| formula | space group | case | theory | result |
|---|---|---|---|---|
| sodium titanium sulfide (NaTiS4) | P2_1/c | - | DD-RSH-CAM | calculated difference between the lowest direct and fundamental band gaps (E_dir − E_g) in DD-RSH-CAM 0.00 eV |
| cesium iridium oxide (Cs2Ir5O10) | P-1 | - | DFT-r2SCAN | mass density 7.88 g/cm^3; formation energy ΔE_cp relative to the most competing phases 55 meV/atom; cohesive energy E_c 4.83 eV/atom; N(E_F) 0.64 per eV per atom |
| ZrCl3 (zirconium(III) chloride) | C2/m | - | r²SCAN+rVV10 | elongation of the equilibrium morphology 1.11; flatness of the Wulff polyhedron 3.23; percentage of total facet area from the dominant form in the equilibrium morphology 53 %; weighted surface energy of the Wulff shape 0.21 J/m^2; E_f of a 5 nm nanoparticle -2.058 eV/atom; degree of sphericity of the equilibrium crystal habit 0.74 |
| NiCr3Ru4(BO3)8 | P-1 | neutral O vacancy | DFT-r2SCAN | change in total cell magnetization due to one vacancy -1.89 Bohr magnetons |